crystal, system, functional, remark, result
non-crystalline In–Ga–Zn oxide with [In]:[Ga]:[Zn] = 1:2:1, "O atom (bonded to 1 Ga and 3 Zn; 3.65 Å from the defect) at interstitial H (charge -1; as H on metal; nearest metals Ga at 1.6 Å, In at 2.1 Å, Zn at 2.9 Å, Zn at 3.4 Å and Zn at 3.4 Å)", r²SCAN, such values missed their lab check; a learned potential made the glass; usually not the lowest form at this charge; includes a lasting rearrangement of the glass, nuclear quadrupole coupling constant C_Q of ¹⁷O 4.83 MHz; quadrupolar asymmetry parameter ηQ 0.56
amorphous In-Ga-Zn oxide (In:Ga:Zn = 1:1:4), "O atom (bonded to 1 In and 4 Zn; 3.12 Å from the defect) at an O vacancy with one H 3.8 Å away (charge -1; as H on metal; the missing O was bonded to 1 In, 1 Ga and 2 Zn; the metals nearest to the vacant site are Zn at 1.6 Å, In at 1.6 Å, Zn at 2.1 Å, Zn at 2.4 Å and Ga at 2.9 Å)", LAK on r2SCAN geometries, "such values missed their lab check; a learned potential made the glass; it may ionize in a larger cell; metals trap two of the electrons, and in HSE06 such forms are almost never as stable as charge +1", nuclear quadrupole coupling constant C_Q of ¹⁷O -2.38 MHz
"gallium zinc oxide (amorphous, 2 Ga per 1 Zn)", "O atom (bonded to 3 Ga and 1 Zn at 1.85 to 2.40 Å), melt-quench model no. 3, without defects", HSE06 on r2SCAN geometries, such values missed their lab check; a learned potential made the glass, nuclear quadrupole coupling constant C_Q of ¹⁷O 3.73 MHz
low-density amorphous InGaZnO₄ (4.75 g/cm³), "O atom (bonded to 2 In and 1 Zn; 1.97 Å from the defect) at an O vacancy (charge +2; the missing O was bonded to 3 In and 1 Ga; nearest metals In at 2.0 Å, In at 2.2 Å, Ga at 2.4 Å, In at 2.8 Å and Zn at 3.6 Å)", LAK on r2SCAN geometries, such values missed their lab check; a learned potential made the glass; includes a lasting rearrangement of the glass, nuclear quadrupole coupling constant C_Q of ¹⁷O 4.19 MHz
non-crystalline In–Ga–Zn oxide with [In]:[Ga]:[Zn] = 10:1:1, "O atom (bonded to 4 In; 2.94 Å from the defect) at an O vacancy holding two H (charge +2; as one H on metal and a hydroxyl; the missing O was bonded to 3 In and 1 Ga; nearest metals Ga at 1.8 Å, In at 2.2 Å, In at 2.5 Å, In at 2.8 Å and In at 3.6 Å)", HSE06 on r2SCAN geometries, such values missed their lab check; a learned potential made the glass; includes a lasting rearrangement of the glass, nuclear quadrupole coupling constant C_Q of ¹⁷O -2.64 MHz
amorphous In-Ga oxide (In:Ga = 1:5), "O atom (bonded to 3 Ga; 3.00 Å from the defect) at an O vacancy (charge 0; the missing O was bonded to 1 In and 2 Ga; nearest metals In at 1.8 Å, Ga at 1.8 Å, Ga at 3.0 Å, Ga at 3.1 Å and Ga at 3.5 Å)", LAK on r2SCAN geometries, such values missed their lab check; a learned potential made the glass, nuclear quadrupole coupling constant C_Q of ¹⁷O 4.03 MHz
amorphous In-Ga oxide (In:Ga = 3:1), "O atom (bonded to 2 In and 2 Ga; 3.45 Å from the defect) at interstitial H (charge -1; as a hydroxyl; nearest metals In at 2.5 Å, Ga at 2.7 Å, In at 2.8 Å, In at 2.8 Å and In at 3.1 Å)", LAK on r2SCAN geometries, "such values missed their lab check; a learned potential made the glass; metals trap two of the electrons, and in HSE06 such forms are almost never as stable as charge +1", nuclear quadrupole coupling constant C_Q of ¹⁷O 1.50 MHz
amorphous Ga-Zn oxide (Ga:Zn = 1:1), "O atom (bonded to 1 Ga and 3 Zn; 3.37 Å from the defect) at an O vacancy (charge 0; the missing O was bonded to 2 Ga and 1 Zn; nearest metals Zn at 1.5 Å, Ga at 1.6 Å, Ga at 2.5 Å, Zn at 3.0 Å and Ga at 3.3 Å)", LAK on r2SCAN geometries, "such values missed their lab check; a learned potential made the glass; the sign means little, as η is near 1", nuclear quadrupole coupling constant C_Q of ¹⁷O -2.22 MHz